First-principles data

[AM05] zinc-blende ZnSe (F-43m), +1% biaxial strain in the (001) plane: energy relative to the unstrained cell = 1.007 meV/atom, mean in-plane stress, positive in tension = 0.673 GPa
[PBE+SOC] LiI (Fm-3m), -2% uniaxial strain along [001]: energy relative to the unstrained cell = 0.941 meV/atom, uniaxial stress, positive in tension = -0.571 GPa
[PBE] GaBP2 (R3m), +4.5% uniaxial strain along [11-20]: energy relative to the unstrained cell = 16.68 meV/atom, uniaxial stress, positive in tension = 7.002 GPa
[PET-OMat-S+D3(BJ) (machine-learned potential)] B2AsSb (R3m), -1.5% uniaxial strain along [0001]: energy relative to the unstrained cell = 3.182 meV/atom, uniaxial stress, positive in tension = -4.129 GPa
[MS2] GaBAs2 (P-4m2), +2.4% biaxial strain in the (001) plane: energy relative to the unstrained cell = 11.46 meV/atom, mean in-plane stress, positive in tension = 4.165 GPa
[MS2] antifluorite Rb2Se, +1.5% biaxial strain in the (001) plane, other dimensions held: energy relative to the unstrained cell = 1.501 meV/atom, mean in-plane stress, positive in tension = 0.515 GPa
[PBEsol+D3] AlGaN2 (P4/mmm), +1.2% biaxial strain in the (001) plane: energy relative to the unstrained cell = 3.418 meV/atom, mean in-plane stress, positive in tension = 5.046 GPa
[r²SCAN+rVV10] perovskite MgKF3 (Pm-3m), +2.4% biaxial strain in the (001) plane: energy relative to the unstrained cell = 6.444 meV/atom, mean in-plane stress, positive in tension = 3.840 GPa
[RPBE] Ti2CGe MAX phase (P63/mmc), +1.5% uniaxial strain along [0001]: energy relative to the unstrained cell = 2.049 meV/atom, uniaxial stress, positive in tension = 3.300 GPa
[LDA] zinc-blende CdTe (F-43m), -2% biaxial strain in the (001) plane: energy relative to the unstrained cell = 3.841 meV/atom, mean in-plane stress, positive in tension = -0.955 GPa
[PBEsol+U] layered LiCoO2 (R-3m), -3% biaxial strain in the (10-10) plane: energy relative to the unstrained cell = 16.90 meV/atom, mean in-plane stress, positive in tension = -11.33 GPa
[Vashishta (force field)] 3C-SiC, +1.5% uniaxial strain along [111]: energy relative to the unstrained cell = 2.461 meV/atom, uniaxial stress, positive in tension = 5.093 GPa